{"formula": "a 6-atom Co cluster on α-cristobalite SiO2(101) with 2.4 OSiMe3 and 2.4 OH per nm²", "case": "lowest form found, unreacted with the surface", "xc": "r2SCAN+rVV10", "remark": "this method missed its lab check; may include a change of the surface itself; an atom lies within the surface; rests on an intact structure that is metastable against reacting with the surface; the reference is hcp Co, though this method puts fcc lower", "energy per atom above the bulk-metal reference [eV]": 2.27}
{"formula": "Rh_5 on hydroxylated monoclinic HfO2(-111), terminal OH density 2.3 nm⁻², bridging OH density 2.3 nm⁻²", "case": "best structure from the search, no reaction with the substrate", "xc": "rev-vdW-DF2", "remark": "the same calculation in r2SCAN+rVV10 missed its lab check", "energy per atom above the bulk-metal reference [eV]": 2.15, "E_bind per atom, free-atom reference (positive = stable) [eV]": 3.96}
{"formula": "GaN(10-10)-supported Nb_2 cluster (bare support)", "case": "best structure from the search, no reaction with the substrate", "xc": "PBEsol", "remark": "the same calculation in r2SCAN+rVV10 missed its lab check; rests on an intact structure that is metastable against reacting with the surface", "energy per atom above the bulk-metal reference [eV]": 2.16}
{"formula": "supported Fe_6 cluster on NH2- and NH-covered β-Si3N4(10-10) (4.5 and 4.5 per nm², respectively)", "case": "best structure from the search, no reaction with the substrate", "xc": "PBEsol", "remark": "the same calculation in r2SCAN+rVV10 missed its lab check", "energy per atom above the bulk-metal reference [eV]": 2.09, "E_bind per atom, free-atom reference (positive = stable) [eV]": 3.57}